Calculated properties

crystal & space group & case & functional & remark & result \\
\hline
TiNb2WAl12 & Cmm2 & neutral Ti-on-Al antisite (next to 8 Al, 2 Ti and 2 W), 48-atom cell & DFT-PBEsol & - & density of states N(E) averaged over approximately E$_{F}$ ± 0.4 eV 0.288 states/eV per atom \\
YNiGe & Pnma & - & DFT-HSE06 & - & density of states N(E) averaged over approximately E$_{F}$ ± 0.4 eV 0.419 states/eV per atom \\
L21 Co$_{2}$FeAl & - & Cu$_{\mathrm{Co}}$ center, 1-in-16 replacement & HISS & - & density of states N(E) averaged over approximately E$_{F}$ ± 0.4 eV 0.292 states/eV per atom; DOS spin polarization near E$_{F}$ -11.68 %; total spin magnetic moment of the cell 42.66 μ_B; max. atomic spin moment m$_{s}$ 3.287 μ_B \\
Mn$_{3}$Pt$_{12}$Sn & P4/mmm, No. 123 & v$_{\mathrm{Pt}}^{0}$ center (site 1 of 5), 32-atom supercell & DFT-r2SCAN & - & density of states N(E) averaged over approximately E$_{F}$ ± 0.4 eV 0.657 states/eV per atom; DOS spin polarization near E$_{F}$ 11.55 %; total spin magnetic moment of the cell 27.14 μ_B; max. atomic spin moment m$_{s}$ 4.063 μ_B \\
Pd$_{9}$Ag$_{2}$Sn & P4/mmm, No. 123 & Cd$_{\mathrm{Sn}}$ center, 1-in-4 replacement & WC & - & density of states N(E) averaged over approximately E$_{F}$ ± 0.4 eV 0.889 states/eV per atom \\
Ag3Cu & P-6m2 & - & DFT-HSE06 & doubtful & density of states N(E) averaged over approximately E$_{F}$ ± 0.4 eV 0.269 states/eV per atom \\
NbB2 & P-3m1 & W substituting for Nb, 1 in 18 & GAM & - & density of states N(E) averaged over approximately E$_{F}$ ± 0.4 eV 0.321 states/eV per atom \\
GaB$_{4}$P$_{5}$ & R3m, No. 160 & v$_{\mathrm{B}}^{0}$ center (site 3 of 4), 40-atom supercell & v2-sregTM & - & density of states N(E) averaged over approximately E$_{F}$ ± 0.4 eV 0.149 states/eV per atom \\
Mg$_{3}$Y$_{2}$ & P4/mmm, No. 123 & v$_{\mathrm{Mg}}^{0}$ center (site 4 of 4), 40-atom supercell & DFT-r2SCAN & - & density of states N(E) averaged over approximately E$_{F}$ ± 0.4 eV 0.832 states/eV per atom \\
TiMnCo$_{4}$ & F$\bar{4}$3m, No. 216 & Ti$_{\mathrm{Mn}}^{0}$ center, 24-atom supercell & BLYP & doubtful & density of states N(E) averaged over approximately E$_{F}$ ± 0.4 eV 1.247 states/eV per atom; DOS spin polarization near E$_{F}$ -34.30 %; total spin magnetic moment of the cell 23.97 μ_B; max. atomic spin moment m$_{s}$ 3.259 μ_B \\
CoPdGe2Si2 & R3m & Sn substituting for Si (4-fold site), 1 in 8 & DFT-PBEsol & - & density of states N(E) averaged over approximately E$_{F}$ ± 0.4 eV 0.307 states/eV per atom \\
Hf$_{2}$TiNi$_{4}$Ge$_{4}$ & Immm, No. 71 & Ni$_{\mathrm{Ge}}^{0}$ center (9-fold site), 33-atom supercell & DFT (LDA) & - & density of states N(E) averaged over approximately E$_{F}$ ± 0.4 eV 0.560 states/eV per atom \\
FePt$_{3}$ & P4/mmm, No. 123 & Ni$_{\mathrm{Fe}}$ center, 1-in-8 replacement & DFT-r2SCAN & doubtful & density of states N(E) averaged over approximately E$_{F}$ ± 0.4 eV 0.768 states/eV per atom; total spin magnetic moment of the cell 2.879 μ_B \\
FeAuZn & P4/nmm, No. 129 & Al$_{\mathrm{Fe}}$ center, 1-in-8 replacement & HISS & - & density of states N(E) averaged over approximately E$_{F}$ ± 0.4 eV 0.270 states/eV per atom; DOS spin polarization near E$_{F}$ -14.00 %; total spin magnetic moment of the cell 20.03 μ_B; max. atomic spin moment m$_{s}$ 3.221 μ_B \\
HfTaSe$_{3}$Te & P3m1, No. 156 & I$_{\mathrm{Te}}$ center, 1-in-4 replacement & vdW-DF2 & - & density of states N(E) averaged over approximately E$_{F}$ ± 0.4 eV 0.358 states/eV per atom \\
Y7Ga3N2 & P2/m & Hg substituting for Ga (12-fold site), 1 in 6 & DFT-r2SCAN & - & density of states N(E) averaged over approximately E$_{F}$ ± 0.4 eV 0.409 states/eV per atom \\
Sc$_{7}$P$_{3}$ & P6$_{3}$mc, No. 186 & Sc$_{\mathrm{i}}^{0}$ center, 40-atom supercell & HSE12s & - & density of states N(E) averaged over approximately E$_{F}$ ± 0.4 eV 0.623 states/eV per atom \\
MgW$_{2}$O$_{6}$ & Pmn2$_{1}$, No. 31 & - & optB88-vdW & - & density of states N(E) averaged over approximately E$_{F}$ ± 0.4 eV 0.341 states/eV per atom \\
NbPd$_{4}$ & I4/m, No. 87 & v$_{\mathrm{Nb}}^{0}$ center, 40-atom supercell & r2SCAN+SOC & - & density of states N(E) averaged over approximately E$_{F}$ ± 0.4 eV 0.726 states/eV per atom \\
TaNbW$_{6}$ & Cmmm, No. 65 & C$_{\mathrm{i}}^{0}$ center, 32-atom supercell & DFT-r2SCAN & - & density of states N(E) averaged over approximately E$_{F}$ ± 0.4 eV 0.393 states/eV per atom \\
Pd$_{8}$AuIn$_{2}$ & Immm, No. 71 & - & HISS & - & density of states N(E) averaged over approximately E$_{F}$ ± 0.4 eV 0.259 states/eV per atom \\
Ti$_{2}$Cr$_{2}$GaS$_{8}$ & Imm2, No. 44 & Se$_{\mathrm{S}}$ center (next to 2 Cr, 1 Ga and 1 Ti), 1-in-16 replacement & DFT-PBEsol & - & density of states N(E) averaged over approximately E$_{F}$ ± 0.4 eV 0.350 states/eV per atom; DOS spin polarization near E$_{F}$ -43.26 %; total spin magnetic moment of the cell 10.2 μ_B; max. atomic spin moment m$_{s}$ 2.391 μ_B \\
HfNbN2 & P-6m2 & - & optB88-vdW & - & density of states N(E) averaged over approximately E$_{F}$ ± 0.4 eV 0.307 states/eV per atom \\
TiPd$_{4}$Ni$_{3}$Ge$_{4}$ & P$\bar{4}$2m, No. 111 & - & DFT-HSE06 & - & density of states N(E) averaged over approximately E$_{F}$ ± 0.4 eV 0.376 states/eV per atom; DOS spin polarization near E$_{F}$ -2.84 %; max. atomic spin moment m$_{s}$ 1.054 μ_B \\